| Compound | Space group | Theory | Result |
|---|---|---|---|
| Bi₂CdSe₄ | C2/m | r2SCAN+rVV10 | occupied Se 4p band center relative to the valence band maximum -2.17 eV |
| Sr₂Ag₂US₆ | C2/m | r2SCAN+rVV10 | occupied S 3p band center relative to the valence band maximum -2.45 eV |
| Rb₄Mg₃SnCl₁₂ | Im3̄m | r2SCAN+rVV10 | occupied Cl 3p band center relative to the valence band maximum -2.57 eV |
| zinc-blende GaSb | F-43m | r2SCAN+rVV10 | occupied Sb 5p band center relative to the valence band maximum -3.07 eV |